DFT results

compound & space group & case & method & result \\
\hline
γ-O$_2$Te (010) & - & slab thickness = 10.2 Å & GGA-PBE & average nearest-neighbor distance 1.892 Å; distance between the top and bottom atomic planes of the slab 9.504 Å; closest atom–atom distance 1.812 Å \\
Ni2GeSi & Pmc21 & (010) surface, 5.6 Å film & GGA-PBEsol & average nearest-neighbor distance 2.262 Å; distance between the top and bottom atomic planes of the slab 4.080 Å; closest atom–atom distance 2.226 Å \\
HfN$_2$W (11$\bar{2}$0) & P$\bar{6}$m2, no. 187 & slab thickness = 8.8 Å & GGA-PBE & average nearest-neighbor distance 2.128 Å; distance between the top and bottom atomic planes of the slab 7.564 Å; closest atom–atom distance 2.014 Å \\
ordered AlP$_{0.2}$As$_{0.8}$ (100) & I$\bar{4}$m2, no. 119 & slab thickness = 8.0 Å & GGA-PBEsol & average nearest-neighbor distance 2.410 Å; distance between the top and bottom atomic planes of the slab 6.566 Å; closest atom–atom distance 2.338 Å \\
HfO$_4$Si (010) & Cmmm, no. 65 & slab thickness = 9.8 Å & r2SCAN meta-GGA & average nearest-neighbor distance 1.848 Å; distance between the top and bottom atomic planes of the slab 8.858 Å; closest atom–atom distance 1.718 Å \\
Janus PtSSe & - & 2D slab, 4 layers thick & PBE+D3(BJ) & average nearest-neighbor distance 2.448 Å; vertical distance between the top and bottom atoms 16.86 Å; average spacing between adjacent layers 4.775 Å \\
HfN$_3$Ti$_2$ (10$\bar{1}$0) & P$\bar{3}$m1, no. 164 & slab thickness = 7.9 Å & GGA-PBEsol & average nearest-neighbor distance 2.018 Å; distance between the top and bottom atomic planes of the slab 6.760 Å; closest atom–atom distance 1.939 Å \\
L10 NiFe & P4/mmm & (110) surface, 10.7 Å film & GGA-PBE & average nearest-neighbor distance 2.489 Å; distance between the top and bottom atomic planes of the slab 8.861 Å; closest atom–atom distance 2.468 Å \\
CdZn4S3Te2 & R3m & (11-20) surface, 8.3 Å film & GGA-PBE & average nearest-neighbor distance 2.391 Å; distance between the top and bottom atomic planes of the slab 7.205 Å; closest atom–atom distance 2.263 Å \\
ordered PtGe$_{0.5}$Si$_{0.5}$ & - & (100)-oriented film, ~8 Å thick ({110} of the parent tetragonal lattice), outermost Ge replaced by Pd & GGA-PBE & average nearest-neighbor distance 2.434 Å; vertical distance between the top and bottom atoms 5.488 Å; nearest-neighbour distance from a substitution site to the rest of the slab 2.536 Å \\
F$_2$OPbSn (100) & Pmmn, no. 59 & slab thickness = 11.9 Å & GGA-PBEsol & average nearest-neighbor distance 2.240 Å; distance between the top and bottom atomic planes of the slab 11.33 Å; closest atom–atom distance 2.094 Å \\
Al$_2$NiTa (100) & I$\bar{4}$m2, no. 119 & slab thickness = 5.7 Å & GGA-PBE & average nearest-neighbor distance 2.613 Å; distance between the top and bottom atomic planes of the slab 4.011 Å; closest atom–atom distance 2.558 Å \\
ordered W$_{0.5}$Mo$_{0.5}$GeSi & - & (100)-oriented film, around 8 Å in thickness, indices relative to the ordered structure's axes, outermost Ge exchanged for Hf & GGA-PBE & average nearest-neighbor distance 2.650 Å; vertical distance between the top and bottom atoms 7.127 Å; nearest-neighbour distance from a substitution site to the rest of the slab 2.768 Å \\
AlCo (10$\bar{1}$0) & R$\bar{3}$m, no. 166 & slab thickness = 4.6 Å & GGA-PBEsol & average nearest-neighbor distance 2.361 Å; distance between the top and bottom atomic planes of the slab 3.798 Å; closest atom–atom distance 2.329 Å \\
AlGa$_2$Sb$_3$ (11$\bar{2}$0) & P3m1, no. 156 & slab thickness = 8.8 Å & r2SCAN meta-GGA & average nearest-neighbor distance 2.649 Å; distance between the top and bottom atomic planes of the slab 7.156 Å; closest atom–atom distance 2.632 Å \\
HfO$_6$SiSr$_2$ (110) & Fm$\bar{3}$m, no. 225 & slab thickness = 5.5 Å & r2SCAN meta-GGA & average nearest-neighbor distance 1.915 Å; distance between the top and bottom atomic planes of the slab 5.613 Å; closest atom–atom distance 1.655 Å \\